{"compound": "cubic CrN", "method": "DFT-PBE", "remark": "not the ground state; doubtful", "formation energy [eV/atom]": -0.63, "observed": "formation enthalpy -121 kJ/mol (298 K)"}
{"compound": "hexagonal YCo3AlSi", "space_group": "P6/mmm", "method": "DFT-PBE", "formation energy [eV/atom]": -0.57}